First-principles data

Formula  Case  Functional  Remark  log₁₀(r(W(110))/r(hydroxylated Si₃N₄)), T = 150 °C  log₁₀(r(W(110))/r(hydroxylated Si₃N₄)), T = 250 °C  log₁₀(r(W(110))/r(hydroxylated Si₃N₄)), T = 350 °C
clean W(110) versus β-Si₃N₄(0001) with surface densities of 6.0 nm⁻² OH and 6.0 nm⁻² NH  initial uptake of tetrakis(dimethylamido)hafnium after the inhibitor butanal (100 Pa; a full layer wherever it stays), precursor at 10 Pa  transition-state theory on r²SCAN+rVV10 (no better than guessing on published processes)  this method missed its lab check on sticking probabilities; first steps on ideal surfaces, not a film's selectivity; the slab has a lower form; this approach missed its lab check on selectivity; uptake on W(110) may be too high  -17.8  -16.5  -15.4